DFT results

Formula, Symmetry, Case, Theory, Result
Ac3S4, I-43d, (211) surface, r2SCAN, surface energy γ 0.68 J/m²
Cd2ZnO3, Imm2, -, HSE06, heat of formation -1.16 eV per atom